Computed values

Task: estimate the TASK result for an As vacancy with added H near the Al2O3/Ga-terminated GaAs(001) interface (1.7 Å into the GaAs from interface 1, the upper cation-terminated (001) face of GaAs against Al2O3) (remark: one site in one model; a metastable level in HSE06; the passivant doesn't stay bonded at the defect; includes a wider rearrangement of the stack; its depth differs with its charge; the same calculation in HSE06 missed its lab check).
Answer: E_t − E_v (+4/+3), GaAs 0.10 eV, E_t − E_v (+2/+1), GaAs 0.33 eV and E_t − E_v (+1/0), GaAs 0.05 eV

Task: estimate the HSE06 result for an As vacancy near the interface of pseudomorphic Al0.25Ga0.75As on GaAs(001) (6.4 Å into the GaAs from interface 1, at a site bonded to 4 Ga) (remark: one site in one model; the defect moves or rebonds away from this site; not converged with the cell's size; this method missed its lab check).
Answer: E_t − E_v (-1/-3), GaAs 0.95 eV, conduction band minimum of GaAs minus the (-1/-3) charge transition level 0.30 eV, E_t − E_v (-1/-3), Al0.25Ga0.75As 1.09 eV and conduction band minimum of Al0.25Ga0.75As minus the (-1/-3) charge transition level 0.48 eV

Q: What does TASK give for O-vacancy defect near the interface between HfO2 and GaAs(110) (5.4 Å into the amorphous HfO2 from interface 1, the upper (110) face of GaAs against HfO2, at a site bonded to 3 Hf) (remark: one site in one model; the glass itself may hold the carrier; not converged with the cell's size; a lower structure may be missing; the same calculation in HSE06 missed its lab check)?
A: The E_t − E_v (+2/0), GaAs is 1.15 eV.